Computed values

Formula, Space group, Functional, Remark, Result
BaSrSb, No. 129, r2SCAN+rVV10, -, DOS(EF) (with SOC) 0.10 per eV per atom
Sm₃Co₆Sn₅, No. 71, r2SCAN meta-GGA, 4f levels left out, DOS(EF) (with SOC) 0.68 per eV per atom
Mg₃Pt₂Ga, No. 227, r2SCAN meta-GGA, -, DOS(EF) (with SOC) 0.33 per eV per atom
Th2OsSi3, Fmmm, r2SCAN meta-GGA, -, DOS(EF) (with SOC) 0.53 per eV per atom
ZnMo6Te6, C2, r2SCAN+rVV10, -, DOS(EF) (with SOC) 0.06 per eV per atom
Y₆SnS₅, No. 12, r2SCAN meta-GGA, -, DOS(EF) (with SOC) 0.36 per eV per atom
YPd₅Te, No. 123, r2SCAN meta-GGA, -, DOS(EF) (with SOC) 0.39 per eV per atom
Nd4Sb3, I-43d, r2SCAN+rVV10, -, DOS(EF) (with SOC) 1.00 per eV per atom
MgAgAuGa, No. 216, r2SCAN meta-GGA, -, DOS(EF) (with SOC) 0.21 per eV per atom
LaY2Mg3Rh2Pt, Amm2, r2SCAN meta-GGA, -, DOS(EF) (with SOC) 0.57 per eV per atom; cohesive energy with SOC 4.40 eV/atom
ScNiPtZn, No. 119, r2SCAN meta-GGA, -, DOS(EF) (with SOC) 0.34 per eV per atom; cohesive energy with SOC 4.52 eV/atom
MgAu₈Zn₂, No. 12, r2SCAN meta-GGA, -, DOS(EF) (with SOC) 0.23 per eV per atom
Mg₃Ir₄Si, No. 139, r2SCAN meta-GGA, -, DOS(EF) (with SOC) 0.29 per eV per atom; cohesive energy with SOC 4.93 eV/atom
Nb4W2Mo3, P-3m1, r2SCAN meta-GGA, -, DOS(EF) (with SOC) 0.51 per eV per atom
Ba4RhAu2, C2/m, r2SCAN meta-GGA, -, DOS(EF) (with SOC) 0.72 per eV per atom
FrEuMnSe3, Cmcm, r2SCAN+rVV10, -, DOS(EF) (with SOC) 0.63 per eV per atom
La2Au4GaSi3, P-4m2, r2SCAN meta-GGA, -, DOS(EF) (with SOC) 0.36 per eV per atom
Nb₂Rh₅Pt₅, No. 12, r2SCAN meta-GGA, -, DOS(EF) (with SOC) 0.84 per eV per atom; cohesive energy with SOC 5.87 eV/atom
Pb₂CdRuO₆, No. 14, r2SCAN meta-GGA, -, DOS(EF) (with SOC) 0.17 per eV per atom
U₆Mn, No. 140, r2SCAN meta-GGA, -, DOS(EF) (with SOC) 1.92 per eV per atom
Cu6Ga6Sn, Immm, r2SCAN meta-GGA, -, DOS(EF) (with SOC) 0.30 per eV per atom
Ba2Mn2NpN6, R-3m, r2SCAN meta-GGA, -, DOS(EF) (with SOC) 0.35 per eV per atom
Ca₂Au₃Ge, No. 25, r2SCAN meta-GGA, -, DOS(EF) (with SOC) 0.34 per eV per atom
CaRh3Sn2, P6/mmm, r2SCAN meta-GGA, -, DOS(EF) (with SOC) 0.41 per eV per atom
Sr2PdAu4Ge3, P-4m2, r2SCAN meta-GGA, -, DOS(EF) (with SOC) 0.43 per eV per atom
Au₅Al₂Sn₂, No. 2, r2SCAN meta-GGA, -, DOS(EF) (with SOC) 0.35 per eV per atom
Eu₄Cd₂TlPb, No. 123, r2SCAN meta-GGA, -, DOS(EF) (with SOC) 0.77 per eV per atom
Zr2VPtN, P4/mmm, r2SCAN meta-GGA, -, DOS(EF) (with SOC) 0.15 per eV per atom; cohesive energy with SOC 6.38 eV/atom
NiCu₄Sn, No. 59, r2SCAN meta-GGA, -, DOS(EF) (with SOC) 0.43 per eV per atom
Ra₂Cu₃O₄Cl₂, No. 139, r2SCAN meta-GGA, -, DOS(EF) (with SOC) 0.14 per eV per atom
HfZrTiPd₄As₄, No. 6, r2SCAN meta-GGA, -, DOS(EF) (with SOC) 0.14 per eV per atom
Ba4BiTe2, I41/amd, r2SCAN+rVV10, -, DOS(EF) (with SOC) 0.28 per eV per atom